Calculated properties

r2SCAN meta-GGA gives a Ga atom (bonded to 4 O; 2.65 Å from the defect) at an O vacancy (charge 0; the missing O was bonded to 1 In, 1 Ga and 1 Zn; nearest metals Zn at 1.7 Å, Ga at 1.7 Å, In at 2.5 Å, Ga at 2.6 Å and In at 2.9 Å) in amorphous InGaZnO4 (remark: not checked against measurements; a learned potential made the glass; includes a lasting rearrangement of the glass; with the core hole its sign may differ) an initial-state Ga 1s binding-energy shift (relative to its element's mean in the defect-free film) of 0.18 eV and an initial-state Ga 1s binding-energy shift (relative to the same atom without the defect) of 0.10 eV. rev-vdW-DF2 on r²SCAN+rVV10 geometries gives the reaction Si-O + H2S → Si-SH + H-O of one molecule with one Si-O bond in OSG (SiCOH) with two methyl groups per three Si atoms (modeled as Si$_{27}$C$_{18}$O$_{45}$H$_{54}$) (at one 1.63 Å bond picked for a low transition state, with the attacked Si bonded to 3 O and 1 C, and the leaving O to 2 Si at an angle of 140° to the bond) (remark: the same calculation in r2SCAN+rVV10 missed its lab check on reaction energies; the glass is a bond-switching model) a reaction energy (from the free gas and the empty glass, negative if favourable) of 0.15 eV. HSE06 on r²SCAN geometries gives an In atom (bonded to 6 O; 3.96 Å from the defect) at an O vacancy holding one H (charge -1; as H on metal; the missing O was bonded to 3 In and 1 Zn; nearest metals In at 1.9 Å, In at 2.2 Å, In at 2.2 Å, In at 2.4 Å and Zn at 2.9 Å) in non-crystalline In–Ga–Zn oxide with [In]:[Ga]:[Zn] = 4:2:3 (remark: such values missed their lab check, which had only other elements; a learned potential made the glass; it may ionize in a larger cell; metals trap two of the electrons, and in HSE06 such forms are almost never as stable as charge +1) a quadrupole coupling C_Q of ¹¹⁵In of 232 MHz. r²SCAN ΔSCF on r²SCAN+rVV10 geometries gives an O atom (in C3H9HfO3; bonded to C and Hf; one of 3 alike) of the adsorbed product of the step N-H* + Hf(OMe)4 → N-Hf(OMe)3* + MeOH on β-Si$_{3}$N$_{4}$(0001) termination carrying 6.0 NH$_{2}$ + 6.0 NH per nm² (coverage 0.67 per nm²) (remark: not checked against measurements; the product may have lower forms) a core-level O 1s binding-energy shift (relative to O bonded to C and Hf in gaseous Hf(OMe)4) of -2.43 eV, an initial-state part of the O 1s shift (relative to O bonded to C and Hf in gaseous Hf(OMe)4) of -1.38 eV and a final-state (screening) part of the O 1s shift (relative to O bonded to C and Hf in gaseous Hf(OMe)4) of -1.05 eV. r2SCAN meta-GGA gives a self-supporting film (orientation (11$\bar{2}$0), thickness 0.27 nm) of Ru (P6$_{3}$/mmc, hexagonal) (2 atomic layers, 300 K, current along [0001]) (remark: not checked against measurements; magnetic here, unlike the bulk, perhaps spuriously; functionals differ widely on its moments) a ballistic conductance per width of 3.38 G₀/nm, a ballistic conductance per cross-sectional area of 0.966 ×10¹⁵ S/m², a ratio to the bulk's ballistic conductance per area of 0.575, a ratio to the bulk's conductivity (at the same constant relaxation time) of 0.240 and a share of the ballistic conductance in the majority spin channel of 45 %. r²SCAN-D4/SMD//B3LYP-D4 predicts that HF-induced splitting of SiF$_{3}$-OSiF$_{3}$ (SiO$_{2}$ model cluster) at its Si–O bond under aqueous conditions (3 further explicit waters, etchant at 1 mol/L, associative path) (remark: this method missed its lab check; the change with temperature is unreliable) has a log10 of the Eyring rate per bond in s⁻¹ (80 °C, 1 mol/L of etchant) of 8.7. transition-state theory on ωB97M-V//r²SCAN+rVV10 gives the reaction O-H* + GaMe3 → O-GaMe2* + CH4 (GaMe3 = trimethylgallium) at a full inhibitor layer of (dimethylamino)trimethylsilane (bound by SiMe3(NMe2) + H* → SiC3H9* + C2H7N; 2.7 per nm²), less one molecule per cell, on a-Al$_{2}$O$_{3}$ slab with 7.2 surface OH per nm² (1.11 nm² cell, gas at 10 Pa) (remark: not checked against measurements; one patch of a glass that a learned potential made; the slab has a lower form; with estimated vibrations) a log10 of the net rate per site in s⁻¹, ignoring competing reactions (150 °C) of 4.4, a log10 of the net rate per site in s⁻¹, ignoring competing reactions (250 °C) of 4.3 and a log10 of the net rate per site in s⁻¹, ignoring competing reactions (350 °C) of 3.8. PBE0-D3(BJ)/SMD//B3LYP-D4 predicts that the aqueous cleavage of the Si-O bond of Si(CH3)3-OSi(CH3)2(OSi(CH3)3) by OH⁻ (3 further explicit waters, etchant at 1 mol/L, associative path) (remark: this method missed its lab check; the change with temperature is unreliable) has a log10 of the Eyring rate per bond in s⁻¹ (80 °C, 1 mol/L of etchant) of -3.0. LDA on r²SCAN+rVV10 geometries predicts that a nonpolar o-phase (Pbcn) ZrO$_{2}$ (101) film with 3 layers of metal ions and vacuum on both sides (indexed on a 5.0 × 5.6 × 5.2 Å cell, bare) (remark: not checked against measurements; the Pbcn crystal isn't quite a minimum; the film left that phase as it relaxed, and what it became depends on the search) has an excess energy per surface area (mean of both faces, relative to the crystal) of 1.365 J/m², an energy relative to the bulk monoclinic (P21/c) phase of 1349.9 meV per cation and a magnitude of the difference between its faces' vacuum levels of 0.03 eV. rev-vdW-DF2 gives Ru substituting for one Al atom at a depth of 4.2 Å in Al/Ni-terminated NiAl(110) (remark: this method missed its lab check on pure metals) a substitution energy (Ru taken from solid Ru, Al returned to solid Al) of 2.05 eV. r²SCAN+rVV10 predicts that a 3-atom Pt cluster on Si(111), with one CH3 on each top Si atom (lowest form found, unreacted with the surface) (remark: this method missed its lab check; may include a change of the surface itself; includes a reaction with the surface; rests on an intact structure that is metastable against reacting with the surface) has a binding energy per atom against isolated adatoms (positive if bound) of -0.80 eV and an energy to detach one atom as an isolated adatom of 1.07 eV. r2SCAN meta-GGA predicts that antiperovskite Sc$_{3}$InC (Pm$\bar{3}$m, cubic) (r2SCAN structure) (remark: its Fermi surface is small, so slight doping could change this greatly) has a ballistic conductance per area (across the (001) plane) of 0.0347 ×10¹⁵ S/m², a ballistic conductance per area (across the (110) plane) of 0.0314 ×10¹⁵ S/m² and a ballistic conductance per area (across the (111) plane) of 0.0321 ×10¹⁵ S/m². HSE06 ΔSCF on r²SCAN geometries gives an In atom (neighbours O at 2.16, 2.20, 2.20, 2.31 and 2.44 Å; H at 1.86 Å; nearest metal In at 3.09 Å; 1.86 Å from the defect) at interstitial H (charge -1; as H on metal; nearest metals In at 1.9 Å, In at 2.2 Å, In at 2.5 Å, In at 2.6 Å and Zn at 3.2 Å) in amorphous In-Ga-Zn oxide (In:Ga:Zn = 4:1:1) (remark: not checked against measurements; a learned potential made the glass; usually not the lowest form at this charge; includes a lasting rearrangement of the glass; without the cell's charged background, about 0.2 eV higher per unit of positive charge) a core-level In 3d binding-energy shift (relative to its element's mean in the defect-free film) of 0.09 eV. rev-vdW-DF2//r²SCAN+rVV10 gives H2 adsorbed on amorphous SiO2 with 4.1 OH per nm², carrying the product of O-H* + RuCpEt(CO)2 → O-Ru(C5H5)(CO)2* + C2H6 (1.45 nm² cell) (remark: not checked against measurements; one patch of a glass that a learned potential made; the precursor's own reaction is doubtful; the slab has a lower form) a molecular adsorption energy (negative if bound) of -0.09 eV. rev-vdW-DF2 predicts that the reaction CHNH2* → CNH2* + H* on Al-terminated RuAl(100) (remark: this method missed its lab check) has an activation barrier from the adsorbed reactant of 1.05 eV. RPBE gives C at the coincidence interface of Ru(0001) with N-terminated wurtzite AlN(000-1) (one solute atom per 0.76 nm², matched at 4:3 surface cells, rotated by 30°, AlN strained by 0.5% and 0.5%) (remark: the same calculation in r2SCAN missed its lab check; an idealized interface, with no sites tried inside the AlN) a Rice-Wang change in the work of separation per solute atom (negative if embrittling) (solute on the Ru fracture surface) of -0.97 eV. rev-vdW-DF2 gives Cl_Se in free-standing monolayer 2H-WSe$_{2}$ under 4% biaxial tensile strain a most stable charge with Fermi level in mid gap of 1 e. HSE06 hybrid DFT predicts that an interstitial O2 molecule in amorphous In-Zn oxide (In:Zn = 1:2) (at a site beside a void where it rests at charge 0 as a triplet O2 molecule, with O bonded to In at 2.38 Å, and O bonded to In at 2.57 Å) (remark: a learned potential made the glass; not checked against measurements, and a related check on crystals missed; one site in one model) has an effective correlation energy U of 0.96 eV. DD-PBE0 on HSE06 geometries predicts that the W interstitial (W$_{i}$) in monoclinic HfO$_{2}$ (P2$_{1}$/c, monoclinic) (charge +1, spin 1/2, about C1 symmetry, nucleus: W with 6 O at 2.09 to 2.21 Å and 4 Hf at 2.59 to 2.84 Å, part of the defect and with the most spin) (remark: transition-metal guests' couplings missed their lab check; the orbital term is left out, and may be large; the isotropic part lacks core polarization) has an axial ¹⁸³W hyperfine coupling b (A∥ = a + 2b) of 14.0 MHz. B3LYP-D4/C-PCM with no outer waters gives the aqueous [WO$_{2}$Cl$_{2}$(OH)$_{2}$]²⁻ ion (distorted octahedral, singlet) a bond length from W to Cl of 2.718 Å, a bond length from W to oxo of 1.744 Å and a bond length from W to hydroxide of 1.958 Å. HSE06 on r²SCAN+rVV10 geometries gives 2H-WS2 (P63/mmc) with Nb on 4.17% of the W sites (7.7×10²⁰ cm⁻³) (bulk layered crystal, periodic array of neutral dopants, at the undoped r2SCAN+rVV10 lattice, no spin-orbit coupling) (remark: this method missed its lab check) an optical effective mass along c (undoped host with as many holes in rigid bands) of 0.889 m_e and an optical effective mass perpendicular to c (undoped host with as many holes in rigid bands) of 0.682 m_e. PBE0-D3(BJ)//ωB97X-D3(BJ) predicts that gaseous Mo(MeCp)(NO) (name: (methylcyclopentadienyl)(nitrosyl)molybdenum) (remark: not checked against measurements) has an anion vertical detachment energy of 1.49 eV. LAK + Landauer transport predicts that P_Si substitution at the Σ11 (113)[1$\bar{1}$0] STGB in CaF2-type CoSi$_{2}$ (2.13 solute atoms per nm²) (remark: the same calculation in r2SCAN missed its lab check on pure metals' clean boundaries; may not be converged) has a specific resistance added to the clean boundary's of 0.42 fΩ m², a specific resistance of 2.48 fΩ m², a mean electron reflection probability of 66.4 % and a Landauer conductance per area of 0.2675 ×10¹⁵ S/m². DLPNO-CCSD(T)/CBS//B3LYP-D4 plus ωB97M-V/SMD solvation predicts that the reaction of Si(OH)$_{3}$(OIn(OH)$_{2}$(H$_{2}$O)) with H$_{2}$O in water to yield Si(OH)$_{4}$ and In(OH)$_{3}$(H$_{2}$O) (undissociated molecules at 1 mol/L in pure water, no explicit solvent) (remark: checked against only a few measurements) has a Gibbs energy of reaction at 25 °C of 13.0 kJ/mol. r²SCAN+rVV10 predicts that the reaction SiH4(g) → SiH3* + H* (dissociative adsorption) at the two atoms of one dimer (bare Ge and bare Ge) on clean Ge(001)-(2×1) (2.56 nm² cell) (remark: not checked against measurements) has an adsorption energy before reaction (negative if bound) of -0.37 eV and a reaction energy (from the separated reactants to the product) of -1.54 eV. r²SCAN+rVV10 gives the reaction Mo(PhEt)2 → C16H19Mo* + H* (by C-H scission; Mo(PhEt)2 = bis(ethylbenzene)molybdenum) at a full inhibitor layer of aniline (bound by aniline → C6H6N* + ½ H2; 2.6 per nm²), less one molecule per cell, on clean Mo(110) surface (1.54 nm² cell) (remark: a spectator ligand has slipped on or left its metal) a reacting C-H distance at the transition state of 1.32 Å, a reacting H-Mo distance at the transition state of 1.85 Å and a reacting C-Mo distance at the transition state of 2.29 Å. ωB97M-V//PBE0-D3(BJ) gives gaseous CoCp(CO)(N2) (remark: a ground state's spin is unsure) an energy of the triplet relative to the singlet of 13.0 kJ/mol. optB88-vdW//rev-vdW-DF2 gives the reaction SiCl2OCH(CH2N(CH3)2)(CH3)* → dmap* + SiCl2* on Ni-terminated δ-Ni2Si(100) (axes b < a < c) (dmap: 1-dimethylamino-2-propoxide) (remark: not checked against measurements) a reaction energy (each species adsorbed separately) of 0.52 eV. HSE06 + Boltzmann transport with a constant relaxation time predicts that K3Hg11 (Immm) (r2SCAN structure, axes a < b < c) (remark: the same calculation in r2SCAN missed its lab check on Hall coefficients for a constant mean free path; the mean Hall coefficient's sign depends on the scattering that is assumed) has an ordinary weak-field Hall coefficient at 295 K (negative if electron-like) (field along a) of -6.22 ×10⁻¹⁰ m³/C, an ordinary weak-field Hall coefficient at 295 K (negative if electron-like) (field along b) of 1.47 ×10⁻¹⁰ m³/C, an ordinary weak-field Hall coefficient at 295 K (negative if electron-like) (field along c) of 0.636 ×10⁻¹⁰ m³/C and an ordinary weak-field Hall coefficient at 295 K (negative if electron-like) (averaged over directions) of -1.37 ×10⁻¹⁰ m³/C. r2SCAN meta-GGA predicts that Cl on O's site in amorphous Ga2O3 (at an O site originally bonded to Ga at 1.86 Å, Ga at 1.94 Å, Ga at 2.05 Å, Ga at 2.08 Å) (remark: a learned potential made the glass; not checked against measurements; one site in one model; includes a lasting rearrangement of the glass; a lower form of another sort isn't counted) has a reaction energy of filling the O vacancy (negative if favourable) (from ½Cl2, charge 0 when empty and +1 when filled, Fermi level at the conduction band minimum) of -1.00 eV and a reaction energy of filling the O vacancy (negative if favourable) (from ½Cl2, charge +2 when empty and +1 when filled, Fermi level at the conduction band minimum) of -1.81 eV. PBEsol + Boltzmann transport with electron-phonon scattering predicts that CrB-type SrGe (axes c < a < b) (remark: the same calculation in r2SCAN missed its lab check on Hall coefficients for a constant mean free path; so anisotropic that a polycrystal's value can lie far from the mean) has an ordinary weak-field Hall coefficient at 295 K (negative if electron-like) (field along a) of -9.36 ×10⁻¹⁰ m³/C, an ordinary weak-field Hall coefficient at 295 K (negative if electron-like) (field along b) of 12.0 ×10⁻¹⁰ m³/C, an ordinary weak-field Hall coefficient at 295 K (negative if electron-like) (field along c) of -8.53 ×10⁻¹⁰ m³/C, an ordinary weak-field Hall coefficient at 295 K (negative if electron-like) (averaged over directions) of -1.95 ×10⁻¹⁰ m³/C and a phonon-limited Hall mobility at 295 K (from the means over directions) of 5.5 cm²/(V s). ωB97M-V//ωB97X-D3(BJ) gives the gas-phase reaction of RhCl(CO) with N$_{2}$H$_{4}$ giving the oxidative-addition product Rh(NH$_{2}$)$_{2}$Cl(CO) (remark: this method missed its lab check on activation energies; part of the path wasn't followed, so the barrier may be higher; a far lower saddle may exist) a transition-state enthalpy at 298 K (relative to the separated reactants, triplet path) of 69.8 kJ/mol.